crystal  space group  case  method  remark  surface formation energy [J/m^2]
SrAgIn2Sn  I4mm  (100) slab, 6.9 Å film  BEEF-vdW  doubtful: it includes the strain energy of another functional's geometry  0.51
LaAuAs  P63/mmc  (11-20) surface, 8.8 Å film  HSE06  doubtful: it includes the strain energy of another functional's geometry  0.84